First-principles data

r²SCAN+rVV10 predicts that the reaction [C6H6N]* + MoCl5 → Cl* + [C6H6N]MoCl4 at a full inhibitor layer of aniline (bound by aniline → C6H6N* + H*; 4.5 per nm²) on clean C54-TiSi₂(001) (1.57 nm² cell) (remark: not checked against measurements; the slab has a lower form) has a reaction energy (from the separated reactants to the adsorbed products) of 0.70 eV and a reaction energy (from the separated reactants to the separated products) of -0.57 eV.

transition-state theory on r²SCAN+rVV10 gives the reaction O-H* + MoO2Br2 → O-MoO2Br* + HBr on methyl-functionalized amorphous SiO₂ (model of SiOCH) with 2.8 Si-CH₃/nm² and 1.4 OH/nm² (1.45 nm² cell, gas at 10 Pa) (remark: this method missed its lab check on sticking probabilities; one patch of a glass that a learned potential made; the slab may have a lower form) a Arrhenius activation energy of the reaction from the adsorbed state (250 °C) of 0.73 eV, a log10 of the prefactor of the reaction from the adsorbed state in s⁻¹ (250 °C) of 12.3, a log10 of the rate constant of the reaction from the adsorbed state in s⁻¹ (250 °C) of 5.2, a log10 of the reverse rate constant in s⁻¹ (250 °C) of 7.3 and a log10 of the reaction probability per collision (250 °C) of -6.5.

optB88-vdW//rev-vdW-DF2 predicts that CH3C(CH3)N adsorbed on N/Ti-terminated TiN(100) (remark: the same calculation in rev-vdW-DF2 missed its lab check) has a formation energy (against CH4(g), NH3(g) and H2(g)) of 2.35 eV.

ωB97X-D3(BJ) gives the gas-phase reaction WF6 + Si(OH)(CH3)(OSiH3)2 → W(OSi(CH3)(OSiH3)2)F5 + HF (second reactant: a molecular model of a silanol beside a methyl; surface modeled: a low-k organosilicate) an activation entropy at 298 K and 1 bar (from separated reactants, singlet path) of -196.7 J/(mol K) and a zero-point contribution to the activation enthalpy (from separated reactants, singlet path) of 0.2 kJ/mol.